Simulation summary

## O vacancy decorated with 2 H atoms in the interfacial region of orthorhombic Hf$_{0.5}$Zr$_{0.5}$O$_{2}$(100) on amorphous SiO$_{2}$, 5.7 Å into the amorphous SiO2 from interface 1
HISS results
remark: one site in one model; a metastable level in HSE06; the same calculation in HSE06 missed its lab check
E(+1/0) − E$_{v}$, orthorhombic Hf$_{0.5}$Zr$_{0.5}$O$_{2}$: 1.66 eV

## cassiterite (O$_{2}$Sn), carbon on the oxygen site ($\mathrm{C_{O}}$), charge +3, spin 1/2, about C1 symmetry, nucleus: Sn with 6 O at 1.98 to 2.29 Å, 3.16 Å from the atom with the most spin
r2SCAN on HSE06 geometries results
remark: this charge is never the stable one; a lower, rearranged state exists
spin density integrated over the atom's Voronoi cell: 0.005 electrons

## TiN(111) with a full NH adlayer extending the nitrogen sublattice, O atom (bonded to O, and to Ti of the surface; one of 2 alike) of intact adsorbed O3, coverage 1.08 per nm²
PBEsol ΔSCF on r2SCAN+rVV10 geometries results
remark: not checked against measurements; an idealized termination; at best metastable, as a reacted form is lower; a bond of the surface opens
O 1s XPS BE shift (ref. O bonded to O in O$_{3}$ gas, adsorbate-free surface WF added): -7.98 eV

## subsurface Si interstitial at the Al-terminated Al$_{3}$Ti(110) surface, 1.4 Si atoms/nm², most stable site up to 2.15 Å deep
BEEF-vdW on rescaled rev-vdW-DF2 geometries results
remark: the same calculation in rev-vdW-DF2 missed its lab check on pure metals; metastable, as a structure with a displaced host atom lies over 1 eV lower
absorption energy (Si taken from solid Si, negative if exothermic): 1.45 eV

## SeZn, complex formed by aluminum on the zinc site and indium on the zinc site ($\mathrm{Al_{Zn}}$–$\mathrm{In_{Zn}}$), charge 0, Cs symmetry, local vibrational mode: the 3rd highest of 3
HSE06 at r2SCAN's lattice results
harmonic frequency calculated in the 64-atom host supercell with one k-point: 271 1/cm

## oxidation of the Ge–Si bond in SiGe (modeled as a GeH(SiH$_{3}$)(OH)-SiH$_{3}$ cluster) by H$_{2}$O$_{2}$ together with F⁻ in aqueous solution, 3 further explicit waters, etchant at 1 mol/L, its parts already together, multistep oxidation
ωB97M-V/C-PCM//B3LYP-D4 results
remark: this method missed its lab check
Gibbs free energy of the reactant complex relative to the separated reactants at 25 °C: 13.1 kJ mol⁻¹
ΔG‡(TS1) vs. separated reactants (Si–O formation + H transfer, 25 °C): 73.6 kJ mol⁻¹
ΔG(IM1) vs. separated reactants (bond intact, 25 °C): 51.5 kJ mol⁻¹
G(TS2, 2 H transfers) − G(separated reactants) at 25 °C: 77.7 kJ mol⁻¹
free energy of the second intermediate with respect to the isolated reactants, bond unbroken, 25 °C: 53.2 kJ mol⁻¹
Gibbs energy of the third transition state relative to the separated reactants (Ge-O forms, Ge-Si breaks, O-O breaks and 2 H transfers, 25 °C): 89.3 kJ/mol

## bilayer of H-MoSTe (S-Mo-Te from the bottom) in AbA CbC stacking, sites lettered from the bottom, anions in capitals
r2SCAN+rVV10 results
remark: not checked against measurements; rough, as the gap is nearly or fully closed
energy of the valence band top at the Gamma point measured from the vacuum level above: -3.459 eV
VBM weight on layer 1 from the bottom: 98 %
VBM weight on layer 2 from the bottom: 2 %
CB edge position (K point) vs. top vacuum level: -3.448 eV
fraction of the CBM state localized on layer 1 from the bottom: 0.00 %
fraction of the CBM state localized on layer 2 from the bottom: 100 %

## Mo (bcc) sigma-5 (310)[001] symmetric tilt boundary containing V, substituting on the most open Mo site, one solute atom per 0.78 nm²
DFT-r2SCAN results
remark: this method missed its lab check
solute segregation energy, referenced to a substitutional site in bulk Mo (negative values favour segregation): 0.25 eV

## Cu(hfac) adsorbed on Al/Cu-terminated θ-CuAl2(101), hfac: hexafluoroacetylacetonate
rev-vdW-DF2 results
Bader charge on the adsorbate (net): -2.72 e
Δφ on adsorption at 1.88 nm² per adsorbate: 0.49 eV
largest harmonic frequency of the adsorbed species: 3063 1/cm

## Al$_{3}$Hf (I4/mmm), free-standing (001) slab, 2.88 nm thick,, D022 structure, 13 atomic layers, both faces Al-terminated, 300 K, current along [010]
PBEsol on rescaled r2SCAN geometries results
remark: not checked against measurements
conductance per unit width in the ballistic limit: 15.7 G₀/nm
area-specific ballistic conductance G$_{bal}$/A: 0.424 ×10¹⁵ S/m²
ratio of ballistic conductance per cross-sectional area to that of the bulk: 0.815
conductivity normalised by its bulk value at the same constant τ: 0.659

## interstitial H in amorphous In-Zn oxide (In:Zn = 5:1), 174-atom sample no. 7
HSE06 (relaxed in HSE06) + transition-state theory with r2SCAN prefactors results
remark: a learned potential made the glass; the activation energy is too high, to judge by measurements
log10 of the diffusion pre-exponential factor D$_{0}$ in cm²/s, charge state +1, 100 to 400 °C: -1.9

## Al$_{2}$AsSb (P$\bar{4}$m2), tellurium on the arsenic site ($\mathrm{Te_{As}}$), an ordered alloy
r2SCAN+rVV10 results
QTAIM charge of the Te atom with the defect in the +1 charge state: -1.45 e

## CH$_{3}$CH$_{2}$OH* + Cl* → CH$_{3}$CH$_{2}$O* + HCl* on Ir(111) (7.8 Cl/nm² precoverage), 1.03 nm² cell
rev-vdW-DF2 results
remark: this method missed its lab check on clean surfaces' barriers; the barrier may be too high, as the path starts above the reactants' lowest state; the layer rearranges into a higher form than its reference, and a lower one may exist; the search may have missed a lower arrangement of the layer; it binds differently on the clean surface
TS energy shift, covered minus clean surface, gas-referenced: 1.03 eV

## beta-CSi, complex formed by boron on the silicon site and boron on the silicon site ($\mathrm{B_{Si}}$–$\mathrm{B_{Si}}$), 3C polytype, charge -1, spin 1/2, about Cs symmetry, nucleus: C with 1 B at 1.67 Å and 2 Si at 1.87 Å, with the most spin
r2SCAN on HSE06 geometries results
spin density integrated over the atom's Voronoi cell: 0.590 electrons

## gaseous Rh(SiH3)(CO)2, name: dicarbonyl(silyl)rhodium
binary-encounter-Bethe (BEB) theory on G0W0 levels//ωB97X-D3(BJ) results
remark: not checked against measurements
Maxwellian electron-impact ionization rate coefficient at T$_{e}$ = 2 eV: 8.2e-16 m³/s
Maxwellian electron-impact ionization rate coefficient at T$_{e}$ = 3 eV: 5.3e-15 m³/s
Maxwellian electron-impact ionization rate coefficient at T$_{e}$ = 5 eV: 2.9e-14 m³/s
Maxwellian electron-impact ionization rate coefficient at T$_{e}$ = 10 eV: 1.3e-13 m³/s

## additional palladium atom in the amorphous W$_{2}$C matrix, relaxed from the largest voids, mean over sites
DFT-r2SCAN results
remark: a learned potential made the glass
net Bader charge on Pd at the saddle point of the lowest-barrier jump: -0.48 e
Pd Bader volume in the transition state for the lowest-barrier migration hop: 16.2 Å³
local moment on the Pd atom at the top of the lowest migration barrier: 0 Bohr magnetons
nearest-neighbor distance of Pd at the saddle point of the lowest-barrier hop: 2.25 Å

## hydroxylated monoclinic HfO$_{2}$ ($\bar{1}$11) facet with 2.3 terminal OH and 2.3 μ-OH groups per nm², Co atom (in C2CoNO3; bonded to N and 2 C, and to O of the surface) of the adsorbed product of the step Co(CO)3(NO) → Co(CO)2(NO)* + CO, coverage 0.76 per nm²
PBEsol ΔSCF on r2SCAN+rVV10 geometries results
remark: not checked against measurements; the product may have lower forms; less sure, as electrons probably drifted into a level that the hole pulls down; less sure for a transition metal in a compound
Co 2p3/2 CLS (ref. Co bonded to N and 3 C in Co(CO)$_{3}$(NO) gas): -2.00 eV

## equilibrium in water between reactants [Ge(OH)$_{5}$]⁻ + C$_{6}$H$_{5}$NO$_{2}$ and products [Ge(C$_{6}$H$_{4}$NO$_{2}$)(OH)$_{4}$]⁻ + H$_{2}$O, ligand, in any protonation state: picolinate
DLPNO-CCSD(T)/CBS//B3LYP-D4 plus ωB97M-V/SMD solvation with no outer waters results
remark: not checked against measurements, and ωB97M-V/SMD's mean absolute error on binding constants is 9.3 log units
logarithmic equilibrium constant log K at 25 °C: 4.0

## NTa (Fm$\bar{3}$m), freestanding NW (wire axis ∥ [110], D = 1.02 nm), 24 atoms per repeat, as Ta12N12
DFT-r2SCAN results
remark: magnetic here, unlike the bulk, perhaps spuriously; another spin state competes
DOS at E$_{F}$: 0.137 states/(eV atom)

## Al$_{2}$Au (Fm$\bar{3}$m), argon trapped by the gold vacancy, Ar next to 8 Al
DFT-r2SCAN results
QTAIM atomic charge q(Ar): -0.23 e
Ar Bader volume: 21.9 Å³

## gaseous TiOF2, name: difluorooxotitanium
G0W0@ωB97X-D3(BJ)//ωB97X-D3(BJ) results
remark: not checked against measurements
ionisation energy of occupied level 1, counted from the highest, degenerate levels grouped: 12.7 eV
ionisation energy of occupied level 2, counted from the highest, degenerate levels grouped: 13.0 eV
ionisation energy of occupied level 3, counted from the highest, degenerate levels grouped: 13.3 eV
ionisation energy of occupied level 4, counted from the highest, degenerate levels grouped: 15.1 eV
ionisation energy of occupied level 5, counted from the highest, degenerate levels grouped: 15.4 eV
ionisation energy of occupied level 6, counted from the highest, degenerate levels grouped: 16.1 eV

## the aqueous cleavage of the Si-O bond of Si(C6H5)(OH)2-OSiH3 (a cluster model of a low-k film or a silane's monolayer) by OH⁻, 3 further explicit waters, etchant at 1 mol/L, associative path
LC-ωPBE-D3(BJ)/SMD//B3LYP-D4 results
remark: this method missed its lab check
Gibbs energy of activation at 25 °C taken as the largest increase from the reactants or any preceding minimum: 44.7 kJ mol⁻¹
decadic logarithm of the Eyring–Polanyi rate per bond in s⁻¹ at 25 °C with etchant at 1 mol dm⁻³: 5.0

## β-Si3N4(0001) with 6.0 Si-H and 6.0 NH per nm², surface Si atom (bonded to 3 N, and to O of the adsorbate; 0.1 Å below the adsorbate-free surface's top heavy atom) beside reacted O3 (split into OH (with H from the slab, on Si), O (on Si) and O (on N)), coverage 0.67 per nm²
r2SCAN on r2SCAN+rVV10 geometries results
remark: other products may be lower
net Bader charge of the silicon atom in the ground state: 3.10 e
Bader charge of Si with the core hole (hole charge included): 3.08 e

## HfN (Fm$\bar{3}$m), $\mathrm{Cr_{i}}$ migration
RPBE on r2SCAN geometries results
remark: not checked against measurements
migration energy for three-dimensional diffusion: 0.88 eV
highest saddle-point energy along the Cr diffusion path relative to bulk Cr: 8.76 eV